Computed values

Q: What does r2SCAN give for Mo6 Nb1 Ta1 Ti1 in Fmm2?
A: The density of states within about 0.2 eV of the Fermi energy is 0.652 states/eV per atom.

Q: What does PBEsol give for the (100) surface plane of Ba2 In1 in Pnma (15.7 Å film)?
A: The density of states within about 0.2 eV of the Fermi energy is 1.268 states/eV per atom.

Task: estimate the PBEsol result for Ag1 Au3 Sn1 in C2/c.
Answer: density of states within about 0.2 eV of the Fermi energy 0.277 states/eV per atom, G$_{VRH}$ 22.05 GPa, Hill Young's modulus E$_{H}$ 62.54 GPa, Poisson's ratio (Voigt–Reuss–Hill average) 0.418, longitudinal wave speed c$_{L}$ in a polycrystal 3.230 km/s and v$_{t}$ (polycrystal) 1.211 km/s

Q: What does vdW-DF3-opt1 give for the (10-10) surface plane of Co1 Ru3 in P6$_{3}$/mmc (4.6 Å film)?
A: The density of states within about 0.2 eV of the Fermi energy is 1.708 states/eV per atom.

Task: estimate the HSEsol result for the (100) surface plane of Ag1 Ga2 Rh2 in P4/mbm (7.1 Å film).
Answer: density of states within about 0.2 eV of the Fermi energy 0.366 states/eV per atom

Q: What does LDA give for the (100) surface plane of Ag6 Au2 Mn1 in C2/m (11.7 Å film)?
A: The density of states within about 0.2 eV of the Fermi energy is 0.379 states/eV per atom, the spin polarisation near the Fermi level is -21.25 % and the largest single-site spin moment (m$_{max}$) is 3.874 μB.

Q: What does HISS give for the (11-20) surface plane of Au2 Ga2 Sc1 Y1 in P-3m1 (4.4 Å film)?
A: The density of states within about 0.2 eV of the Fermi energy is 0.543 states/eV per atom.

Task: estimate the AM05 result for the (10-10) surface plane of Cu4 Si2 Ti3 in P-62m (15.7 Å film).
Answer: density of states within about 0.2 eV of the Fermi energy 0.571 states/eV per atom

Task: estimate the r2SCAN result for La1 Pt2 Y1 in Amm2.
Answer: density of states within about 0.2 eV of the Fermi energy 0.651 states/eV per atom and Fermi-surface average of v$_{F}$ 4.903 10⁵ m/s

Q: What does PBEsol give for the (110) surface of MgHfNiCu in F-43m (6.6 Å film)?
A: The density of states within about 0.2 eV of the Fermi energy is 0.608 states/eV per atom.

Task: estimate the PBEsol result for the (001) surface plane of Al1 Cu2 in Cmcm (4.2 Å film).
Answer: density of states within about 0.2 eV of the Fermi energy 0.503 states/eV per atom

Task: estimate the r2SCAN result for the (11-20) surface plane of Ba1 Ga4 Pd2 Rh1 in R-3m (8.5 Å film).
Answer: density of states within about 0.2 eV of the Fermi energy 0.425 states/eV per atom

Task: estimate the PBEsol result for the (10-10) surface of AuSn2Sb in R-3m (6.1 Å film).
Answer: density of states within about 0.2 eV of the Fermi energy 0.396 states/eV per atom

Task: estimate the r2SCAN result for the (100) surface of GdIr2Si2 in I4/mmm (4.0 Å film) (remark: not the ground state).
Answer: density of states within about 0.2 eV of the Fermi energy 0.649 states/eV per atom, spin polarisation near the Fermi level 14.94 % and largest single-site spin moment (m$_{max}$) 7.117 μB

Task: estimate the PBEsol result for the (100) surface of ScMn2Al5 in I4/mmm (7.8 Å film).
Answer: density of states within about 0.2 eV of the Fermi energy 0.713 states/eV per atom, spin polarisation near the Fermi level -19.85 % and largest single-site spin moment (m$_{max}$) 3.118 μB

Task: estimate the HSE06 result for the (001) surface plane of Mo2 Nb1 in I4/mmm (9.5 Å film).
Answer: density of states within about 0.2 eV of the Fermi energy 1.227 states/eV per atom